Simulation summary

- tetragonal SnPbSi2Ge4 (I-4): DFT-PBE (remark: doubtful: it includes the strain energy of another functional's geometry) energy of mixing from SnSi3Ge4 and SnPb3Ge4 in the I-42m structure 10.28 meV/atom